1. Ag4Br3I in I-42m, neutral point defect Vac_{I}, 32-atom simulation cell, with respect to the elemental phases: HSE (remark: doubtful: it includes the strain energy of another functional's geometry) formation energy 3.11 eV
2. Ga2Al2NP3 in R3m, (11-20) surface, 9.2 Å film: GGA-PBEsol calculated band gap 1.09 eV
3. SnZrSe4 in P2/c: r²SCAN+D3(BJ) formation energy -0.95 eV/atom
4. Ga11Ti5 in P4mm: HSE density of states within about 0.4 eV of the Fermi level 0.274 states/eV per atom
5. In2Bi3Sb in P-6m2: r²SCAN+rVV10 calculated band gap 0.00 eV
6. Ga4Zn4AuMg23 in P1: GGA-PBEsol density of states within about 0.4 eV of the Fermi level 0.383 states/eV per atom
7. Sc2Co3Al in P63/mmc, (10-10) surface, 4.3 Å film: HSE (remark: doubtful: it includes the strain energy of another functional's geometry) surface energy 0.95 J/m2
8. Sn7Fe2La3 in P2/m, point defect Ca_{La} (next to 4 Fe and 10 Sn), 1-in-6 replacement: PBEsol+DMFT largest lasting moment of a d shell in the paramagnet 0.737 μB, largest instantaneous moment of a d shell 1.855 μB
9. (100) Mn2LaGeSi surface in I4mm, 8.0 Å thick layer: SevenNet-0 (machine-learned potential) surface energy 1.29 J/m2
10. Ba2ScPbO6 in Fm-3m, neutral Sc vacancy, 40-atom cell, from the pure elements: r²SCAN+SOC (remark: doubtful: it includes the strain energy of another functional's geometry) formation energy 14.95 eV
11. La2Ti2O7, (110) film, about 12 Å thick (on the ordered crystal's own axes), with Se for the outermost O: GGA-PBEsol mean distance to the nearest neighbour 1.939 Å, height between the outermost atoms 11.71 Å, distance from a replaced site to the nearest atom of the rest of the film 2.422 Å
12. Ir3MoHf4 in Fmmm: r²SCAN density of states within about 0.4 eV of the Fermi level 0.383 states/eV per atom